Simulation summary

At the PET-OMat-S (machine-learned potential) level, NbWSiC3 (P3m1, No. 156) (biaxially strained by -1.6% in the (10-10) plane) (remark: without LO-TO splitting) shows a highest optical phonon frequency at Γ of 740 cm^-1.